Computed values

[DFT-PBE] AlIn6 (space group C2/m, monoclinic), (100) slab, 5.8 Å film: work function φ = 3.9 eV
[DFT-PBE] Pb3Si2C3, sheet (remark: doubtful): work function φ = 4.2 eV
[DFT (LDA)] CoMn (space group P-6m2, hexagonal), (11-20) slab, 7.3 Å film (remark: doubtful): work function φ = 4.1 eV
[DFT-PBE] CsCl-type RuSi (space group Pm-3m, cubic), (110) slab, 8.3 Å film: work function φ = 4.9 eV
[RPBE] Bi2LaLi3, film, in (10-10) orientation,, about 12 Å thick, with In for the outermost Li: work function φ = 4.1 eV
[DFT (LDA)] IrMn3, film, in (0001) orientation,, about 8 Å thick, with Mg for the outermost Mn: work function φ = 3.9 eV
[DFT-PBEsol] AsGa3Sb2 (space group P3m1, trigonal), (11-20) slab, 6.3 Å film: work function φ = 4.7 eV
[DFT-PBE] BiSc3Se2Te3S, neutral Te vacancy (next to 3 Sc) in a sheet, 20-atom cell (remark: doubtful): work function φ = 4.6 eV
[DFT-PBEsol] CGe2Si3 (space group I-4m2, tetragonal), (100) slab, 7.2 Å film: work function φ = 4.7 eV
[rev-vdW-DF2] ordered PtGe0.5Si0.5 (space group Pmma, orthorhombic), (100) slab, 9.8 Å film (remark: doubtful): work function φ = 5.0 eV
[revPBE] Co (space group Fm-3m, cubic), (001) slab, 8.8 Å film: work function φ = 4.0 eV [experiment: Co (fcc, Fm-3m): work function 5 eV]
[DFT (LDA)] NbWSe4 (space group C2/m), sheet, 1 layer: work function φ = 5.6 eV
[DFT-PBEsol] As2CoFe (space group Pmn21, orthorhombic), (100) slab, 6.8 Å film (remark: doubtful): work function φ = 4.8 eV
[revTPSS] trigonal Ge2Sr, (11-20) slab, 10.3 Å film: work function φ = 3.5 eV
[DFT-PBE] MnNbAs2 (space group P-3m1), (10-10) surface, 12.4 Å film: work function φ = 4.8 eV
[DFT-PBEsol] B20 PtAl (space group P213), (001) surface, 12.2 Å film: work function φ = 4.6 eV
[DFT-PBEsol] NNb, film, in (11-20) orientation,, about 7 Å thick, with V for the outermost Nb: work function φ = 4.1 eV
[DFT (LDA)] SnSb, (100) film, about 9 Å thick, with Pb for the outermost Sn: work function φ = 4.3 eV
[WC] SrAlSi (space group P-6m2), (11-20) surface, 4.2 Å film: work function φ = 3.4 eV
[DFT-PBEsol] C4Si3Ti (space group P3m1, trigonal), (11-20) slab, 4.7 Å film: work function φ = 4.8 eV
[DFT-PBEsol] TaNbC (space group P3m1), (11-20) surface, 6.2 Å film: work function φ = 3.6 eV
[DFT-r2SCAN] Ag2NiSn (space group Pmn21, orthorhombic), (100) slab, 9.1 Å film: work function φ = 4.5 eV
[DFT-PBE] Mo3V (space group Cmmm, orthorhombic), (010) slab, 6.6 Å film: work function φ = 4.4 eV
[DFT-PBE] orthorhombic NiSiTi, (001) slab, 10.5 Å film: work function φ = 3.9 eV
[DFT-PBEsol] Fe3Co2Ni (space group Cmmm), (100) surface, 7.6 Å film: work function φ = 4.9 eV
[DFT-r2SCAN] Rh2Ru5 (space group C2/m, monoclinic), (100) slab, 13.2 Å film: work function φ = 4.7 eV
[DFT-PBEsol] MnP-type NiSi (space group Pnma, orthorhombic), (001) slab, 11.1 Å film: work function φ = 4.5 eV [experiment: NiSi (Pnma): work function 4.82 eV]
[DFT (LDA)] RuWN2 (space group P3m1), (11-20) surface, 4.2 Å film: work function φ = 4.3 eV
[DFT-PBEsol] GeSiTi, film, in (010) orientation,, about 9 Å thick (on the ordered crystal's own axes), with V for the outermost Ge: work function φ = 4.3 eV
[DFT-PBEsol] InAlAsSb (space group R3m), (11-20) surface, 5.8 Å film (remark: doubtful: the cell's symmetry or starting geometry may have kept it from a lower structure): work function φ = 4.3 eV
[AM05] GeIrRuSi (space group P4mm, tetragonal), (110) slab, 4.1 Å film: work function φ = 4.9 eV
[DFT-PBE] PPbSY, film, in (110) orientation,, about 12 Å thick (on the ordered crystal's own axes), with In for the outermost Y: work function φ = 4.5 eV